Within r²SCAN, Zn2Cd2SeTe3 (space group C2) is found to have a directionally averaged hole effective mass (harmonic mean) of 0.235 m₀.